Computed values

Experiment gives V2O3 (R-3c) a formation enthalpy of -290 kcal/mol (298 K). With r²SCAN+U, we obtain for triclinic V2O3 (space group P-1, No. 2) a formation energy of -2.49 eV per atom.
With r²SCAN+rVV10, we obtain for rhombohedral NiCoMoS4 (space group R3m, No. 160) a formation energy of -0.67 eV per atom.
With r2SCAN, we obtain for Mg2Ta7V2Be32C26 (space group P4/mmm) a formation energy of -0.34 eV per atom.
With r2SCAN, we obtain for orthorhombic LaVAl2 (space group Pmmn, No. 59) a formation energy of -0.37 eV per atom.
Calculations on rhombohedral Th3Sb3As (space group R3c, No. 161) with r²SCAN+rVV10 yield a formation energy of -1.21 eV per atom.
With r²SCAN+U, we obtain for tetragonal Fe2MoO6 (space group I41md, No. 109) a formation energy of -1.73 eV per atom.
Calculations on trigonal CuScO (space group P3, No. 143) with r2SCAN yield a formation energy of -2.13 eV per atom.
Measurements on NaPb (I41/acd) find a formation enthalpy of -11 kcal/mol (298 K). With r²SCAN+rVV10, we obtain for rhombohedral NaPb (space group R-3m, No. 166) a formation energy of -0.17 eV per atom.